LAK on r2SCAN geometries run on P-4m2 phase of GaAlAs2 in which oxygen substitutes for 6.25% of the arsenic atoms (1.4×10²¹ dopants per cm³), ordered alloy, periodic array of neutral dopants, at the undoped r2SCAN lattice, site symmetry mm2, no spin-orbit coupling (remark: not checked against measurements; another form is close in energy, and other methods may prefer it) finished: energy of the conduction valley at Γ relative to the band edge (undoped host) = 0.142 eV, energy of the conduction valley at 0.94 of the way from Γ to M relative to the band edge (undoped host) = 0.247 eV
TASK on r2SCAN geometries run on P-4m2 phase of GaAlAs2 with magnesium substituted for 6.25% of its aluminum atoms (6.8×10²⁰ dopants per cm³), non-SOC calculation, ordered alloy host at its undoped r2SCAN lattice constants, periodic neutral impurity array (remark: not checked against measurements) finished: energy of the conduction valley at Γ relative to the band edge (undoped host) = 0.160 eV, change on doping in the energy of the conduction valley at Γ relative to the band edge = -0.009 eV, energy of the conduction valley at 0.94 of the way from Γ to M relative to the band edge (undoped host) = 0.352 eV, change on doping in the energy of the conduction valley at 0.94 of the way from Γ to M relative to the band edge = 0.013 eV